We ran B3LYP-D4/C-PCM with 12 explicit outer waters on [TiCl3(OH)(H2O)2]- (solvent: water) (octahedral coordination, spin doublet) and found that its ⟨d(Ti–Cl)⟩ is 2.515 Å, its ⟨r(Ti–OOH)⟩ is 1.853 Å, its Ti–water bond distance (avg.) is 2.167 Å, its count of donated hydrogen bonds to outer-sphere water is 5 and its nHB accepted from outer-shell waters is 9.
We ran B3LYP-D4/C-PCM with 12 explicit outer waters on [TiCl3(H2O)3] dissolved in water (octahedral coordination, spin doublet) and found that its ⟨d(Ti–Cl)⟩ is 2.428 Å, its Ti–water bond distance (avg.) is 2.106 Å, its count of donated hydrogen bonds to outer-sphere water is 5 and its nHB accepted from outer-shell waters is 5.